DFT results

- NH-terminated TiN(111) (1 ML of NH on the sites of the next N layer), surface Ti atom (bonded to 2 N, and to 3 O of the adsorbate; 1.4 Å above the adsorbate-free surface's top heavy atom) beside reacted O3 (split into HO2 (with H from the slab, on Ti) and O (on Ti)), adsorbed at an areal density of 1.08/nm²: RPBE ΔSCF on r2SCAN+rVV10 geometries (remark: its lab check passed, but had no case like this; an idealized termination; other products may be lower) core-level Ti 2p3/2 binding-energy shift (relative to the substrate's own line) 0.43 eV
- 4H-SiC, substitutional sulfur on the carbon site complexed with a silicon antisite on the carbon site, 4H polytype, charge 0, C1 symmetry, atom: the defect's Si, with 4 Si as neighbours: r²SCAN on-site force constant (stiffest axis, with all other atoms held) 30.1 eV/Å², on-site force constant (middle axis, with all other atoms held) 28.1 eV/Å², on-site force constant (softest axis, with all other atoms held) 25.7 eV/Å²